Calculated properties

1. Tl2SnTeS2 (space group Pnma), (103) surface plane: r2SCAN+rVV10 surface energy per unit area 0.26 J/m^2
2. SmHfZr4GeNbO16 (space group P1): r²SCAN modulus of rigidity 59 GPa, Young's modulus of elasticity 159 GPa